At the r2SCAN+rVV10 level, the band of the Si-O stretch of OH bonded to Si (the lower in wavenumber of 2 such; 2 modes per cell) at the reacting site after the step O-H* + SiMe3(OEt) → O-SiMe2(OEt)* + CH4 on a-SiO<sub>2</sub> (4.1 OH/nm²) (in-plane cell area of 1.5 nm²) (remark: one small patch, and a learned potential made the glass; the product may have lower forms) shows an average length of the stretching bonds of 1.621 angstrom and a Cartesian force constant of the bonded pair projected onto the bond axis of 26.7 eV/Å².